{"formula": "Na2CaNpF8", "sg": "I-4m2", "xc": "DFT-r2SCAN", "magnetization M [μ_B/atom]": 0.25}
{"formula": "AgNiTi4", "sg": "P4/mmm", "xc": "DFT-r2SCAN", "magnetization M [μ_B/atom]": 0.00}
{"formula": "Cl6KPu", "sg": "C2/m", "xc": "r²SCAN+rVV10", "magnetization M [μ_B/atom]": 0.00}
{"formula": "LiAgPuF6", "sg": "P-31c", "xc": "r²SCAN+U", "magnetization M [μ_B/atom]": 0.44}
{"formula": "MnPd3Zn4", "sg": "P4/mmm", "xc": "DFT-r2SCAN", "magnetization M [μ_B/atom]": 0.00}
{"formula": "Fe13Ge3", "sg": "Amm2", "xc": "DFT-r2SCAN", "magnetization M [μ_B/atom]": 2.11}
{"formula": "CsCuS3Sc", "sg": "Cmcm", "xc": "DFT-r2SCAN", "magnetization M [μ_B/atom]": 0.00}
{"formula": "BHf2Ni2Rh4", "sg": "I4/mmm", "xc": "DFT-r2SCAN", "magnetization M [μ_B/atom]": 0.05}